According to RPBE, a (311)-oriented Cu4 Sc1 Th1 surface (No. 216) has a DFT-RPBE adsorption energy E_ads of C of 1.47 eV.

According to an optimally tuned hybrid with spin-orbit coupling, K2 O7 W2 (No. 64) has a calculated bandgap energy of 6.65 eV.

At the r²SCAN+rVV10 level, Al1 Ge1 O6 Ta1 (No. 102) shows a net magnetic moment μ of 0.00 μ_B/atom.

According to r²SCAN, Nb1 Sb1 Ta1 (No. 129) has a mass per unit volume of 10.94 g/cm^3, an E_hull (compound itself excluded from the hull) of 105 meV per atom, a cohesive energy per atom of 5.82 eV/atom and a density of states at the Fermi level of 0.56 per eV per atom.